- (101) surface of α-cristobalite SiO2 with 4.9 Q³ silanols/nm², band of the bend of CH bonded to two C and Ru (mixed with the C-C stretch of CH bonded to two C and Ru; the 3rd highest in wavenumber of 5 such; 2 modes per cell) at the reacting site after the step O-H* + Ru(EtCp)(dmpd) → O-Ru(EtCp)* + Hdmpd (dmpd = 2,4-dimethylpentadienyl), 1.6 nm² cell: GGA-PBEsol (remark: not checked against measurements; the product may have lower forms; rough, from few k-points) infrared band strength per cell, summed over the two in-plane axes 5.2 km/mol
- amorphous InGaZnO4 with a low mass density of 4.75 g cm⁻³, O atom (bonded to 2 Ga and 1 Zn at 1.81 to 2.04 Å), defect-free, quenched sample 4: r²SCAN (remark: such values missed their lab check; a learned potential made the glass; the sign means little, as η is near 1) ¹⁷O C_Q -3.31 MHz, EFG asymmetry parameter η 0.98